orthorhombic GaFeLa2O6 in Amm2 / r²SCAN / magnetization M: 0.0 Bohr magnetons per atom
orthorhombic OsTaGe in Pnma / r²SCAN / magnetization M: 0.0 Bohr magnetons per atom
hexagonal BiAgCs2 in P6_3/mmc / HSEsol / magnetization M: 0.0 Bohr magnetons per atom
TeOF2 in P21 / r2SCAN+rVV10 / magnetization M: 0.0 Bohr magnetons per atom
hexagonal AgSe in P6_3/mmc / r²SCAN / magnetization M: 0.0 Bohr magnetons per atom
tetragonal NbCu2LiS4 in I-4 / r²SCAN / magnetization M: 0.0 Bohr magnetons per atom
cubic ytterbium trihydride (YbH3) in Fm-3m / r²SCAN / magnetization M: 0.0 Bohr magnetons per atom
SrCaCu2 in Amm2 / r²SCAN / magnetization M: 0.0 Bohr magnetons per atom